Computed values

Compound	Functional	Calculated band gap [eV]
zinc blende ZnPo	SCAN+rVV10	0.00